At the DFT-r2SCAN level, a Zn-on-Zr substitution (ZnZr) in AlB2-type ZrB$_{2}$ (P6/mmm) (substitution level 1/8) shows an energy of substitution of 4.91 eV. At the SCAN+rVV10 level, an In-on-Cd substitution (InCd) (site 2 of 2) in ordered Cd$_{0.6}$Hg$_{0.4}$Se (Cm) (substitution level 1/9) (remark: doubtful: it includes the strain energy of another functional's geometry) shows an energy of substitution of 0.43 eV. At the DFT-r2SCAN level, an Ir-on-Ru substitution (IrRu) (next to 1 Ag, 7 Al, 2 Co and 4 Ru) in Ru$_{3}$CoAgAl$_{5}$ (Cm) (substitution level 1/9) shows an energy of substitution of -0.34 eV. According to BEEF-vdW, a Pb-on-Si substitution (PbSi) in Mg$_{2}$LaSi$_{2}$ (P4/mmm) (substitution level 1/16) (remark: doubtful: it includes the strain energy of another functional's geometry) has an energy of substitution of 1.19 eV.